Simulation summary

Task: estimate the HSE06 ΔSCF on r2SCAN geometries result for an O atom (neighbours Zn at 1.98 Å (which has 4 O), Zn at 2.00 Å (5 O), In at 2.07 Å (5 O), In at 2.29 Å (4 O); 2.69 Å from the defect) at interstitial H (charge -1; as H on metal; nearest metals In at 1.8 Å, In at 2.9 Å, Zn at 3.3 Å, In at 3.4 Å and Zn at 3.5 Å) in low-density amorphous structure of InGaZnO4 at 5.24 grams per cubic centimetre (remark: not checked against measurements; a learned potential made the glass; usually not the lowest form at this charge; without the cell's charged background, about 0.2 eV higher per unit of positive charge).
Answer: core-level O 1s binding-energy shift (relative to its element's mean in the defect-free film) -0.51 eV